r2SCAN+rVV10 run on CaPbTe₂ (space group P4/mmm) finished: mass density = 6.27 g/cm³, ΔE vs. competing phases = 8 meV/atom, E_coh = 3.78 eV/atom
the study of doping limits (r2SCAN+rVV10, against HSE06's band edges) run on In₄P₄SZn (space group R3m) finished: n-type doping limit below the conduction band minimum = 0.19 eV, p-type doping limit above the VBM = 0.27 eV
DFT (r2SCAN) run on Al₂Cu₃ (space group R3̄m), (112̄0)-oriented surface finished: E_surf = 1.3 J m⁻²
r2SCAN+U run on olivine-type CaGeMnO₄ finished: calculated electronic band gap = 2.5 eV
hybrid DFT (HSE06) run on defect chalcopyrite zinc aluminum telluride finished: calculated direct gap E_g^dir = 2.57 eV, calculated fundamental gap including spin–orbit effects = 2.15 eV
hybrid DFT (HSE06) run on Ba₆Na₂Nb₂O₁₇P₂ (space group P3̄m1) finished: calculated direct gap E_g^dir = 4.68 eV
DFT (r2SCAN) run on HfTi3N4 (space group Cmmm) finished: net spin moment = 0.0 μB/atom
r2SCAN+rVV10 run on SSc₂ (space group P3̄m1) finished: net spin moment = 0.0 μB/atom
r2SCAN+U run on Ca3ScGaSi3O12 (space group Ia-3) finished: shear elastic modulus = 87 GPa, Young's modulus of elasticity = 219 GPa
r2SCAN+rVV10 run on monoclinic lanthanum orthotantalate finished: electron band mass = 1.19 m_e
G₀W₀@r2SCAN run on pyrochlore samarium dititanate (remark: 4f levels left out) finished: one-shot GW band gap = 4.79 eV; vs observed: optical gap 3.8 eV (pyrochlore, powder, 298 K, direct, UV-visible absorption Tauc plot)
r2SCAN+rVV10 run on Sc2SbTe (space group P63/mmc), (10-12) surface finished: E_surf = 1.0 J m⁻²